compound & system & theory & remark & result \\
\hline
rutile TiO$_{2}$ & copper-on-titanium substitution (Cu$_{\mathrm{Ti}}$), charge -2, spin 1/2, about C2h symmetry, nucleus: O with 2 Ti at 1.85 to 1.94 Å and 1 Cu at 1.97 Å, 1.97 Å from the atom with the most spin, mean of 2 alike & DD-PBE0 on HSE06 geometries & - & isotropic hyperfine interaction with the oxygen-17 nucleus -40.0 MHz; ¹⁷O dipolar hyperfine coupling T (A∥ = a$_{iso}$ + 2T) -13.2 MHz; ¹⁷O quadrupole coupling constant 2.30 MHz; ∫(ρ↑ − ρ↓) dV over the atom's Voronoi cell 0.078 electrons \\
alpha-quartz SiO$_{2}$ & carbon–copper defect pair (C$_{\mathrm{O}}$–Cu$_{\mathrm{i}}$), charge 0, spin 1/2, about C1 symmetry, nucleus: O with 2 Si at 1.60 to 1.65 Å, 2.79 Å from the atom with the most spin & r2SCAN on HSE06 geometries & in a test radical the isotropic part was over 25% off the all-electron value & isotropic hyperfine interaction with the oxygen-17 nucleus -8.58 MHz; ¹⁷O dipolar hyperfine coupling T (A∥ = a$_{iso}$ + 2T) -2.16 MHz \\
baddeleyite-type HfO$_{2}$ & silicon–nitrogen defect pair (Si$_{\mathrm{Hf}}$–N$_{\mathrm{i}}$), charge 0, spin 1/2, about C1 symmetry, nucleus: O with 1 Si at 1.85 Å and 3 Hf at 2.21 to 2.49 Å, 2.68 Å from the atom with the most spin & DD-PBE0 on HSE06 geometries & this charge is never the stable one & isotropic hyperfine interaction with the oxygen-17 nucleus -4.97 MHz; ¹⁷O dipolar hyperfine coupling T (A∥ = a$_{iso}$ + 2T) -2.37 MHz; ¹⁷O quadrupole coupling constant -3.05 MHz; ∫(ρ↑ − ρ↓) dV over the atom's Voronoi cell 0.013 electrons \\
α-Al$_{2}$O$_{3}$ & nitrogen–vacancy defect pair (N$_{\mathrm{O}}$–V$_{\mathrm{O}}$), charge +2, spin 1/2, about C1 symmetry, nucleus: O with 4 Al at 1.83 to 2.02 Å, 2.6 Å from the atom with the most spin & r2SCAN on HSE06 geometries & in a test radical the isotropic part was over 25% off the all-electron value & isotropic hyperfine interaction with the oxygen-17 nucleus -13.0 MHz; ¹⁷O dipolar hyperfine coupling T (A∥ = a$_{iso}$ + 2T) -6.59 MHz \\